Calculated properties

r2SCAN predicts that SrPd4Te2 [#136] has a formation enthalpy of -0.70 eV/atom. r2SCAN gives Na2HoMoO4(AsO4) [Ibca] a formation enthalpy of -2.40 eV/atom. r²SCAN+rVV10 predicts that GeAs4Te8 [#216] has a formation enthalpy of 0.03 eV/atom. r²SCAN+rVV10 predicts that LaPt [Cmcm] has a formation enthalpy of -1.24 eV/atom. In the lab, LaPt (Cmcm) shows a formation enthalpy of -199 kJ/mol (298 K, high temperature calorimetry). HSE06 gives BiNbO4 [P-1] a formation enthalpy of -2.13 eV/atom. r²SCAN+rVV10 gives Na3SnSb3 [#8] a formation enthalpy of -0.37 eV/atom. r²SCAN+rVV10 gives half-Heusler YNiBi a formation enthalpy of -0.77 eV/atom. r2SCAN gives pyrochlore Cd2Nb2O7 a formation enthalpy of -2.35 eV/atom. r2SCAN gives Al16Sn7VO32 [#8] a formation enthalpy of -2.69 eV/atom. r²SCANh predicts that MgHg15Cd16O32 [#12] has a formation enthalpy of -0.88 eV/atom. r²SCAN+rVV10 gives Hg2In2S [R-3m] a formation enthalpy of -0.27 eV/atom. optB86b-vdW predicts that 1T-PtSe2 [#164] has a formation enthalpy of -0.38 eV/atom.